First-principles data

With r2SCAN+rVV10, we obtain for VFeF6 (R-3) a largest spin moment on one atom of 4.096 μB. With PET-MAD-S 1.6 (machine-learned potential), we obtain for Y2Pt2GaSn2 (P1, no. 1) a volume of 21.2 Å³/atom. Calculations on the point defect V_Pb^0 (site 1 of 3) in Pb5S4Te (Immm, no. 71) (30-atom simulation cell, with respect to the elemental phases) with BLYP (remark: doubtful: it includes the strain energy of another functional's geometry) yield a formation energy of 1.47 eV. With PBEsol, we obtain for the point defect Se_O (site 3 of 3) in beta-lutetium pyrosilicate (1 out of 28) (remark: doubtful: the cell isn't fully relaxed) a substitution energy of 5.06 eV.